DFT results

| crystal | system | method | remark | lowest removal energy found among the sites, with any ligands supplied by the surface [eV] |
|---|---|---|---|---|
| initially bare Nb(110), after adsorbing 3.3 Br per nm² | removal of one surface atom as NbBr3(g), 0.92 nm² cell | rev-vdW-DF2//r2SCAN+rVV10 | not checked against measurements; an upper bound | 9.28 |
| 13.1 Br atoms nm⁻² on initially bare Si₀.₅Ge₀.₅(100) with p(2×2) buckled dimers | removal of one surface atom as SiBr4(g), 1.23 nm² cell | rev-vdW-DF2//r2SCAN+rVV10 | not checked against measurements; a rebuilt layer, which a real surface needn't reach; an upper bound; one random arrangement of the alloy | 0.35 |
| α-quartz SiO2(10-10) with 7.6 vicinal silanols per nm², after replacing 5.3 OH per nm² by Cl | removal of one surface atom as SiCl4(g), 1.31 nm² cell | rev-vdW-DF2//r2SCAN+rVV10 | not checked against measurements; an upper bound | 6.68 |